Computed values

We ran PET-MAD-S 1.6 (machine-learned potential) on ordered Hf1.5Zr1.5CN2 [#38] and found that its shear modulus (Hill average) is 151.8 GPa, its Young's modulus (Hill average) is 367.1 GPa, its highest zone-centre vibration of the computed cell is 566.4 cm⁻¹ and its energy of mixing from Zr3CN2 and Hf3CN2 in the I4/mmm structure is -4.316 meV/atom.

We ran PET-OMAD-S (machine-learned potential) on ordered Si0.5Ge0.4Sn0.1 [#160] and found that its shear modulus (Hill average) is 37.34 GPa, its Young's modulus (Hill average) is 95.42 GPa, its elastic constant C11 is 127.7 GPa, its elastic constant C12 is 45.88 GPa, its elastic constant C13 is 39.57 GPa and its elastic constant C33 is 138.0 GPa.

We ran PET-OMat-S (machine-learned potential) on AlBAs2 [#115] and found that its shear modulus (Hill average) is 60.31 GPa, its Young's modulus (Hill average) is 148.0 GPa, its Poisson's ratio (Hill average) is 0.227, its longitudinal speed of sound in a polycrystal is 6.384 km/s, its transverse speed of sound in a polycrystal is 3.792 km/s and its elastic Debye temperature is 472.1 K.

We ran PET-OMat-S (machine-learned potential) on SrHfBi6 [#123] and found that its shear modulus (Hill average) is 6.34 GPa, its Young's modulus (Hill average) is 18.21 GPa, its elastic constant C11 is 56.25 GPa, its elastic constant C12 is 42.66 GPa, its elastic constant C13 is 44.85 GPa and its elastic constant C33 is 53.55 GPa.

We ran PET-OMat-S (machine-learned potential) on Ti4Ta2HfVSi8 [#65] and found that its shear modulus (Hill average) is 55.65 GPa, its Young's modulus (Hill average) is 147.6 GPa, its highest zone-centre vibration of the computed cell is 389.6 cm⁻¹ and its energy of mixing from Ti2TaVSi4 and Ti2TaHfSi4 in the Pmmm structure is 4.511 meV/atom.

We ran SevenNet-0 (machine-learned potential) on ordered In0.6Ga0.2Al0.2P [#44] and found that its shear modulus (Hill average) is 28.76 GPa, its Young's modulus (Hill average) is 75.13 GPa, its Poisson's ratio (Hill average) is 0.306, its Vickers hardness (empirical estimate) is 4.343 GPa, its longitudinal speed of sound in a polycrystal is 4.999 km/s and its transverse speed of sound in a polycrystal is 2.642 km/s.

When ordered Sc0.625Al0.375N [#35] is calculated with PET-MAD-S 1.6+D3(BJ) (machine-learned potential), the shear modulus (Hill average) is 177.1 GPa, the Young's modulus (Hill average) is 419.1 GPa, the Poisson's ratio (Hill average) is 0.183, the longitudinal speed of sound in a polycrystal is 10.30 km/s, the transverse speed of sound in a polycrystal is 6.415 km/s and the elastic Debye temperature is 974.6 K.

When Ga4Sb3As [P-43m] is calculated with PET-OMat-S (machine-learned potential), the shear modulus (Hill average) is 29.89 GPa, the Young's modulus (Hill average) is 74.05 GPa, the energy of mixing from GaSb and GaAs in the F-43m structure is 17.33 meV/atom, the Poisson's ratio (Hill average) is 0.238, the Vickers hardness (empirical estimate) is 4.514 GPa and the longitudinal speed of sound in a polycrystal is 4.070 km/s.